When a vacancy on the O sublattice neighboring H in an interstitial position in monoclinic HfO₂ (O site with 3 Hf ligands, mean bond length 2.08 Å, net spin moment 1 μB when the charge is +2 and 0 μB when it is +1, metastable geometry at charge +2) is calculated with HISS (remark: one charge is never the lowest (negative U); the pair isn't bound at some charges; the host itself traps this carrier about as well; this method missed its lab check), the transition level above valence band (+2/+1) is 0.55 eV and the transition level below conduction band (+2/+1) is 6.03 eV.